Computed values

Q: What does HSE06 give for Ta_Al in aluminum nitride (charge 0, spin 1, about C3v symmetry, nucleus: N with 3 Al at 1.87 to 1.88 Å and 1 Ta at 2.21 Å, 2.21 Å from the atom with the most spin)?
A: The principal ¹⁴N hyperfine value (smallest in size) is -2.09 MHz, the principal ¹⁴N hyperfine value (middle in size) is -2.09 MHz, the principal ¹⁴N hyperfine value (largest in size) is -4.69 MHz and the core-polarization part of the isotropic ¹⁴N hyperfine coupling is -0.41 MHz.